Computed values

brookite titania, (001) biaxial strain, ε = +0.5% by LAK → CBM effective mass 1.65 m0 [experiment: unstrained TiO2 (anatase, I41/amd): electron mass 1 m_e (approximate)]
Nb$_2$CN (R$\bar{3}$m) by PBE → electronic density of states near the Fermi level (within about 0.2 eV) 0.311 states/eV per atom, ⟨v$_F$⟩ 7.211 10⁵ m/s
HfZrTi2O8 (Imm2), +0.8% biaxial strain in the (001) plane by PBEsol (remark: doubtful) → CBM effective mass 1.27 m0
ZnHgTe$_2$ (P3m1), cell parameters taken from CdZnTe$_2$ by PBE → lowest optical phonon frequency at Γ (imaginary shown as negative) 22.82 cm-1
MoNbSe$_2$Te$_2$ (P$\bar{6}$m2), pressure: 3 GPa by PBE+D3(BJ) → lattice parameter a 3.340 Å, c 13.13 Å, volumetric mass density 7.878 g/cc, average distance from each atom to its closest neighbor 2.654 Å, shortest Mo nearest-neighbour distance 2.536 Å, distance from molybdenum to the furthest atom in its first coordination sphere 2.536 Å
AlGaO$_3$ (R32), R32-type order, 29% pairs of dissimilar atoms by MACE-MPA-0+D3(BJ) (machine-learned potential) → mean atomic volume 9.2 Å^3/atom
hafnium germanate (Cmmm), (001) biaxial strain, ε = -1.5% by LDA → E$_{strain}$ 7.041 meV atom⁻¹, avg. in-plane stress (+ = tension) -6.790 GPa
WTaN$_2$ (Pmm2), (100) biaxial strain, ε = +1.5% by PBE → calculated band gap 0.00 eV